Simulation summary

r2SCAN gives ReSi2O3(PO4)3 [P-1] a mean electron mass of 28.00 electron masses.

r2SCAN gives AgGaSeS [Cc, monoclinic] a mean electron mass of 0.15 electron masses.

r2SCAN+rVV10 gives LiIn2PuBr6 [R-3, rhombohedral] a mean electron mass of 18.00 electron masses.

r2SCAN+rVV10 gives Rb2YBiS4 [P2/m, monoclinic] a mean electron mass of 0.45 electron masses.

r2SCAN+rVV10 predicts that chalcopyrite InGaAs2 has a mean electron mass of 0.04 electron masses.

r2SCAN gives Pb4O(BO3)(PO4) [P21/c] a mean electron mass of 0.90 electron masses.

r2SCAN gives KLuS2 (potassium lutetium sulfide) [R-3m, rhombohedral] a mean electron mass of 0.54 electron masses.

r2SCAN predicts that EuAl2As2O7 [R32, rhombohedral] has a mean electron mass of 1.40 electron masses.